Formula	Symmetry	Case	Method	Result
BaMgZnGa2	I-4m2	[110] axis strained uniaxially by +2%	MS-B86bl	DOS near EF (about ±0.2 eV) 0.437 states/eV per atom
Hf3TiN	Pm-3m	-	r2SCAN+SOC	DOS near EF (about ±0.2 eV) 0.882 states/eV per atom
TaCuGeSi	P4/nmm	-	DFT (r2SCAN)	DOS near EF (about ±0.2 eV) 0.219 states/eV per atom
CdSb2	I4_122	(110) biaxial strain, ε = -1.5%	optB86b-vdW	DOS near EF (about ±0.2 eV) 0.106 states/eV per atom
ZrW2Mo2C5	P3m1	-	HISS	DOS near EF (about ±0.2 eV) 0.283 states/eV per atom
zirconium monosulfide	P4/nmm	(110) biaxial strain, ε = -0.8%	hybrid DFT (HSE06)	DOS near EF (about ±0.2 eV) 0.539 states/eV per atom
NiCuAl2	I-4m2	-	DFT (PBEsol)	DOS near EF (about ±0.2 eV) 0.315 states/eV per atom; average Fermi velocity 6.910 10⁵ m/s; Hill shear modulus 54.25 GPa; isotropic Young's modulus in the Voigt–Reuss–Hill (VRH) scheme 145.2 GPa; elastic tensor component C11 189.0 GPa; elastic tensor component C12 165.0 GPa
Pt3Pd2	P-3m1	-	DFT (r2SCAN)	DOS near EF (about ±0.2 eV) 1.714 states/eV per atom
Ca2FeAgO6	R-3	-	DFT (PBEsol)	DOS near EF (about ±0.2 eV) 0.420 states/eV per atom; near-EF spin polarization 6.55 %; maximum spin magnetic moment on a single atom 2.316 μ_B
NbWMo4	Cmm2	-	WC	DOS near EF (about ±0.2 eV) 0.526 states/eV per atom
VSn2S3Se3	R3	(0001) biaxial strain, ε = -1.2%	rVV10	DOS near EF (about ±0.2 eV) 0.321 states/eV per atom; energy difference ΔE with respect to the unstrained lattice 2.651 meV per atom; average of the two in-plane principal stresses (tension taken as positive) -1.472 GPa
Co7In	Fm-3m	with the lattice vectors of Rh7In	r2SCAN+rVV10	DOS near EF (about ±0.2 eV) 1.032 states/eV per atom; near-EF spin polarization -67.77 %; maximum spin magnetic moment on a single atom 2.045 μ_B
TiNiSb	P63mc	-	vdW-DF3-opt2	DOS near EF (about ±0.2 eV) 0.724 states/eV per atom
Sr2PtNi3	R-3m	with the lattice vectors of Sr2PtPd3	BLYP	DOS near EF (about ±0.2 eV) 0.906 states/eV per atom
Ba2ZnCuP2	P-6m2	-	hybrid DFT (HSE06)	DOS near EF (about ±0.2 eV) 0.301 states/eV per atom; near-EF spin polarization 11.07 %; Hill shear modulus 39.33 GPa; isotropic Young's modulus in the Voigt–Reuss–Hill (VRH) scheme 95.60 GPa; elastic tensor component C11 116.7 GPa; elastic tensor component C12 31.90 GPa
LaYCu2Al6	Amm2	with the lattice vectors of LaYCu2In6	DFT (r2SCAN)	DOS near EF (about ±0.2 eV) 0.280 states/eV per atom